1. GaBP2 in #160, -1.6% biaxial strain in the (0001) plane: DFT (PBE) lowest ω_opt(Γ) (< 0 if imaginary) 126.7 1/cm
2. MgZnO2 in #65, +0.8% biaxial strain in the (001) plane: PET-OMAD-S (machine-learned potential) strain energy per atom 0.618 meV/atom, mean in-plane stress σ∥ (positive = tensile) 1.006 GPa
3. LaLi in #221: DFT (PBEsol) calculated VBM–CBM gap 0.0 eV
4. Hf3TiVN5 in #44, +1% uniaxial strain along [010]: PET-MAD-S 1.6 (machine-learned potential) cell volume per atom 11 Å3/atom
5. Al3AsSb2 in #156: DFT (PBEsol) incompressibility 58 GPa
6. marcasite-type RuAs2 in Pnnm: r2SCAN meta-GGA modulus of rigidity (Hill average) 119.6 GPa, Hill-averaged Young's modulus 288.4 GPa, ν (Hill average) 0.205, vL (polycrystal) 6.258 km s⁻¹, aggregate shear-wave velocity VS 3.811 km s⁻¹
7. Sb2Te2Se, 2D sheet: HSE06@PBE calculated VBM–CBM gap 1.3 eV
8. Se in P3121, -1.5% biaxial strain in the (0001) plane: HSE06 hybrid DFT calculated VBM–CBM gap 1.0 eV; vs measured: unstrained Se (gray, helical chains, P3121): band gap = 1.84 eV
9. CrNbO4 (chromium niobate) in #65, +1.5% uniaxial strain along [010]: r2SCAN meta-GGA maximum site-projected spin moment 2.842 μB
10. PbSnAsF in #38: rev-vdW-DF2 cell volume per atom 24 Å3/atom
11. IrCo in #166: DFT (PBE) (remark: not the ground state) density of states within about 0.2 eV of the Fermi energy 1.394 states/eV per atom, avg. Fermi velocity vF 3.936 10⁵ m/s, spin polarisation near the Fermi level -14.88 %, maximum site-projected spin moment 1.533 μB
12. Fe9Pt2Ge in #65: DFT (PBE) density of states within about 0.4 eV of the Fermi energy 0.970 states/eV per atom, spin polarisation near the Fermi level -39.50 %, maximum site-projected spin moment 2.652 μB
13. As2Te3 (arsenic telluride), 2D sheet, +0.75% uniaxial strain along a shortest lattice vector: DFT (PBE) ionization energy 4.7 eV
14. CaSn3Se2S2 in #123, +1% biaxial strain in the (001) plane: DFT-LDA strain energy per atom 2.401 meV/atom, mean in-plane stress σ∥ (positive = tensile) 1.543 GPa
15. Au9InSn2 in #3, +1.2% biaxial strain in the (001) plane: WC density of states within about 0.4 eV of the Fermi energy 0.308 states/eV per atom
16. FePt2Ni9 in #123, +3% biaxial strain in the (110) plane: DFT-LDA calculated VBM–CBM gap 0.0 eV
17. YSc2InN4 in Pmmm: MACE-MPA-0 (machine-learned potential) incompressibility 179 GPa
18. Mo3NbS4Se4 in #156: optB88-vdW (remark: doubtful) density of states within about 0.4 eV of the Fermi energy 0.208 states/eV per atom
19. InGa5Te6, 2D sheet, +1.2% biaxial strain in its plane: r2SCAN+D3(BJ) ionization energy 5.4 eV
20. KSi3VO9 in #188: PBE+U magnetic moment per atom 0.0 μB/atom
21. Sr2HfTiO6 in Pmm2: DFT (PBEsol) longest Ti–neighbour distance in the first coordination sphere 2.220 angstrom
22. VMoN2 in #164, +3% biaxial strain in the (0001) plane: r2SCAN meta-GGA lowest ω_opt(Γ) (< 0 if imaginary) 210.3 1/cm
23. ZrSSe in #156: DFT-LDA cell volume per atom 22 Å3/atom
24. Pb2ZrTiO6 (PZT 50/50) in #123: B3LYP calculated direct gap Eg,dir 3.846 eV